DFT results

* Th2Al2C3 [Pnnm], (210) surface: DFT (r2SCAN) γ_surf 1.49 J m-2
* Na8As2Se [C2/m], (11-1) surface: r2SCAN+rVV10 (remark: perhaps lowered by a distortion) γ_surf 0.36 J m-2
* (0001) beryllium aluminum silicate surface [P6/mcc, no. 192]: DFT (r2SCAN) (remark: may be polar) γ_surf 4.40 J m-2
* (011) LiBH3 surface [P2_1/c, no. 14]: r2SCAN+rVV10 γ_surf 0.25 J m-2
* (331) Cu2ZrSn surface [Fm-3m, no. 225]: DFT (r2SCAN) (remark: perhaps lowered by a distortion) γ_surf 0.94 J m-2
* (310) A15 Nb3Ir surface: DFT (r2SCAN) γ_surf 2.84 J m-2
* (201) Sr3Al2P4 surface [C2/c, no. 15]: DFT (r2SCAN) γ_surf 0.72 J m-2
* (311) LiMgAuSn surface [F-43m, no. 216]: r2SCAN+rVV10 γ_surf 0.70 J m-2
* (01-15) ZnInPSe surface [R3m, no. 160]: r2SCAN+rVV10 (remark: may be polar) γ_surf 0.92 J m-2
* (101) ScNiSi3 surface [Cmmm, no. 65], ISPIN = 1: DFT (r2SCAN) γ_surf 1.61 J m-2
* (10-11) alpha-silicon nitride surface: r2SCAN+rVV10 (remark: may be polar) γ_surf 3.21 J m-2; vs experiment: Si3N4 (phase not stated): mean surface energy = 1.8 J/m² (clean powder surface)
* (111) Y3Rh4Ge13 surface [Pm-3n, no. 223]: DFT (r2SCAN) γ_surf 1.13 J m-2
* Na2MgCl4 [Pbam], (010) surface: DFT (r2SCAN) γ_surf 0.28 J m-2
* (0001) KSbTeO6 surface [P-31c, no. 163]: DFT (r2SCAN) (remark: may be polar) γ_surf 0.97 J m-2
* (110) MgRh2Si surface [Fm-3m, no. 225]: DFT (r2SCAN) γ_surf 1.42 J m-2
* (0001) ThB2C surface [R-3m, no. 166]: DFT (r2SCAN) γ_surf 2.01 J m-2
* (0001) Ca2NI surface [P6_3/mmc, no. 194]: DFT (r2SCAN) γ_surf 0.35 J m-2
* (10-10) wurtzite mercury selenide surface [P6_3mc, no. 186]: DFT (PBEsol) γ_surf 0.17 J m-2
* (312) Nb4FeP surface [I422, no. 97]: DFT (r2SCAN) γ_surf 2.51 J m-2
* (210) cubic perovskite cesium tin chloride surface: r2SCAN+rVV10 (remark: perhaps lowered by a distortion) γ_surf 0.17 J m-2
* (100) Y4SiS3 surface [I4/mmm, no. 139]: DFT (r2SCAN) γ_surf 0.73 J m-2
* (210) BeGeN2 surface [Pna2_1, no. 33]: DFT (r2SCAN) (remark: may be polar) γ_surf 2.33 J m-2
* (0001) NaCaCl3 surface [R-3, no. 148]: DFT (r2SCAN) γ_surf 0.18 J m-2
* Gd3Pd4Zn4 [Immm], (100) surface: DFT (r2SCAN) γ_surf 1.27 J m-2
* (001) Mn2Pt5Ga surface [Pbam, no. 55]: DFT (r2SCAN) γ_surf 1.92 J m-2
* (130) Hf4GaN2 surface [Cmcm, no. 63]: DFT (r2SCAN) γ_surf 1.73 J m-2
* KIrSe2 [P-3m1], (10-10) surface: DFT (r2SCAN) γ_surf 0.58 J m-2
* TlUO3 [Pm-3m], (100) surface: DFT (r2SCAN) γ_surf 0.74 J m-2
* (30-31) CaNi5 surface [P6/mmm, no. 191]: DFT (r2SCAN) γ_surf 1.79 J m-2
* (0001) SrCa2(CO3)3 surface [P31c, no. 159]: DFT (r2SCAN) (remark: may be polar) γ_surf 2.14 J m-2
* (211) LuNi4As2 surface [P4_2/mnm, no. 136], ISPIN = 1: DFT (r2SCAN) γ_surf 1.46 J m-2
* Si2ON2 [Cmc21], (100) surface: DFT (r2SCAN) γ_surf 2.72 J m-2